Calculated properties

ωB97M-V//r²SCAN+rVV10 predicts that ZnEt2 adsorbed on amorphous Si2N2O with 1.7 NH2, 3.4 OH and 3.4 NH per nm² (coverage 0.85 per nm², intact) (remark: not checked against measurements; one small patch, and a learned potential made the glass; the surface is metastable, as it has a lower form) has an adsorption energy (negative if bound) of -0.85 eV.

r2SCAN predicts that a substitutional N impurity at the O site neighboring a substitutional F impurity at the O site in tetragonal rutile tin(IV) oxide (in its lowest form at each charge) (remark: not checked against measurements) has a lowest principal value of the elastic dipole (positive if it expands the crystal) (charge 0) of 0.8 eV, a middle principal value of the elastic dipole (positive if it expands the crystal) (charge 0) of 5.4 eV and a highest principal value of the elastic dipole (positive if it expands the crystal) (charge 0) of 7.8 eV.

transition-state theory on ωB97M-V//r²SCAN+rVV10 predicts that the reaction [C4H10O3P]* + Mo(CO)6 → [C4H10O3P]Mo(CO)5* + CO at a full inhibitor layer of butylphosphonic acid (bound by BuPO3H2 + OH* → PC4H10O3* + H2O; 3.4 per nm²) on amorphous SiO2 with 4.1 OH per nm² (1.45 nm² cell, gas at 10 Pa) (remark: not checked against measurements; an unconfirmed saddle; one patch of a glass that a learned potential made; the slab has a lower form; with estimated vibrations) has a Arrhenius activation energy of the reaction from the adsorbed state (250 °C) of 1.24 eV, a log10 of the rate constant of the reaction from the adsorbed state in s⁻¹ (250 °C) of 1.0, a log10 of the reverse rate constant in s⁻¹ (250 °C) of 10.3 and a log10 of the reaction probability per collision (250 °C) of -9.0.

RPBE predicts that a native Hf interstitial in Al1 Hf1 in Cmcm (remark: the same calculation in r2SCAN missed its lab check on diffusion in compounds; its lowest form is Hf on Al's site plus Al interstitial; a lower path may exist) has a migration barrier (along b) of 1.86 eV, an activation energy of diffusion, formation plus migration (along b, stoichiometric crystal at 300 °C) of 5.57 eV and a migration barrier counted from the lowest metastable state on its path (along b) of 1.48 eV.

r²SCAN+rVV10 gives an isolated slab with 8 metal-atom layers built from bulk P42/nmc HfO2 in the (100) orientation (indexed on a 3.6 × 3.6 × 5.2 Å cell, with 1 H2O taken up on each face per 37 Å² cell) (remark: not checked against measurements; it may have no barrier to the lower form; sensitive to the arrangement of H; only metastable) a change from the bulk in the spacing between cation layers 7 and 8 (counted from the face with the higher vacuum level) of -18.8 %.

ωB97M-V//ωB97X-D3(BJ) gives the gas-phase dissociation GaH2(OH)⁻ → GaH2 + OH⁻ (remark: not checked against measurements) a dissociation energy at 0 K of 2.96 eV.

rev-vdW-DF2 predicts that H atom transfer from adsorbed CH3O to the Al-terminated θ-CuAl2(001) surface, leaving HCHO* (remark: this method missed its lab check) has an activation barrier from the adsorbed reactant of 1.56 eV.

PBEsol predicts that (0001) cleavage with S replacing Co atoms at the fracture plane in cobalt metal in P6_3/mmc (4.78 S per nm² or 1 per 4 primitive cells of the plane, neutral cell, cut between atomic planes 1.98 Å apart) (remark: not checked against measurements) has a change in the rigid work of separation per S atom (from the pure crystal's) of -1.57 eV, a peak traction (in rigid separation) of 28.6 GPa and a relative change in the peak traction (from the pure crystal's) of -21.2 %.

scalar-relativistic Hartree-Fock predicts that a two-atom system of uncharged Sn and I in free space (lowest electronic state found, head-on collision, by centre-of-mass energy) (remark: not checked against measurements) has a distance of closest approach (at 1000 eV) of 0.743 Å and a distance of closest approach (at 3000 eV) of 0.533 Å.

ωB97M-V//ωB97X-D3(BJ) predicts that the unimolecular dissociation pathway Sb(CF3)Cl2⁻ → CF3⁻ + SbCl2 in vacuum (remark: not checked against measurements) has a dissociation energy at 0 K of 2.47 eV.

harmonic transition-state theory on r²SCAN+rVV10//rev-vdW-DF2 gives the formation of Ni(CH3C(O)CHC(CH2)O)(acac)* and H* from Ni(acac)2* on Ni(111) (acac: acetylacetonate) (remark: the same calculation in rev-vdW-DF2 missed its lab check on barriers) a log10 of the reaction probability per collision from the gas (300 °C) of 0.0.

HSE06 predicts that a regular In-O bond near the interface of amorphous Al2O3 on amorphous InGaZn4O7 (2.0 Å into the amorphous InGaZn4O7 from interface 2, total charge 0, reaction: In-O + H2O → In-OH + H-O) (remark: one path at one site in one model; not checked against measurements) has an energy of the initial state relative to the neutral site alone and H2O in the gas of 0.45 eV and an energy of the final state relative to the neutral site alone and H2O in the gas of 0.47 eV.

r2SCAN gives the 14 Zn atoms in amorphous mixed oxide of indium, gallium and zinc in the atomic proportions 2:2:1 (defect-free, quenched sample 2) (remark: not checked against measurements; a learned potential made the glass) a standard deviation over atoms of the initial-state Zn 1s shift of 0.25 eV, a lowest initial-state Zn 1s binding-energy shift (relative to their mean) of -0.29 eV and a highest initial-state Zn 1s binding-energy shift (relative to their mean) of 0.45 eV.

r2SCAN predicts that N_O in a-InGaZnO4 (charge 0, with N bonded to Ga at 1.89 Å, Zn at 1.95 Å, In at 2.20 Å) (remark: a learned potential made the glass) has a Bader charge of that N of -1.13 e.

transition-state theory on r²SCAN+rVV10 predicts that bis(cyclopentadienyl)ruthenium adsorbed on clean (100) surface of TiN (1.16 nm² cell) (remark: not checked against measurements) has a Arrhenius activation energy of molecular desorption (250 °C) of 0.66 eV, a log10 of the prefactor of molecular desorption in s⁻¹ (250 °C) of 15.9, a log10 of the rate constant of molecular desorption in s⁻¹ (150 °C) of 8.0, a log10 of the rate constant of molecular desorption in s⁻¹ (250 °C) of 9.5, a log10 of the rate constant of molecular desorption in s⁻¹ (350 °C) of 10.5 and a log10 of the rate constant of molecular desorption in s⁻¹ (450 °C) of 11.2.

r²SCAN+rVV10 predicts that P21/c-phase Hf0.75Zr0.25O2 with an uncompensated oxygen-vacancy concentration of 1.56% of oxygen sites (stress-free, one quasi-random Hf24Zr8O63 cell) (remark: not checked against measurements) has a Hill bulk modulus of 176 GPa and a Hill shear modulus of 100 GPa.